Computed values

## 2H-silver gallium oxide
PET-OMat-S (machine-learned potential) results
min. optical phonon freq. at Γ (imag. as negative): 35.15 cm⁻¹

## orthorhombic niobium tungsten molybdenum sulfide NbWMo2S8 (Imm2, No. 44), biaxially strained by +0.5% in the (010) plane
PBE+D3(BJ) results
volume: 17.8 A^3/atom

## wurtzite CdTe (P63mc)
BLYP results
polycrystalline shear modulus in the Voigt-Reuss-Hill approximation: 12.38 GPa
Hill Young's modulus EH: 32.88 GPa
C11: 48.31 GPa
C12: 25.45 GPa
C13: 19.93 GPa
observed: CdTe (F-43m): shear modulus = 14.2 GPa; CdTe (zincblende, F-43m): Young's modulus = 37 GPa

## Ba2SeS (P4/mmm), +3.6% biaxial strain in the (001) plane
r²SCAN results
volume: 37.6 A^3/atom